First-principles data

MACE-MPA-0 (machine-learned potential) gives a neutral Zn-on-Hg antisite (site 4 of 4) in HgZnSSe in P3m1 (48-atom cell, from the pure elements) a defect formation energy of -1.30 eV.
revPBE+D3(BJ) predicts that a neutral S-on-Se antisite in CdHgSSe in R3m (28-atom cell, from the pure elements) (remark: doubtful: it includes the strain energy of another functional's geometry) has a defect formation energy of -0.32 eV.
DFT (PBEsol) gives a neutral Sb vacancy (next to 4 In) in In2GaSb3 in P3m1 (24-atom cell, from the pure elements) a defect formation energy of 2.04 eV.
DFT (PBEsol) predicts that a neutral P vacancy in body-centered cubic Ag3PO4 (pure-element reservoirs, 32-atom supercell) has a defect formation energy of 11.77 eV.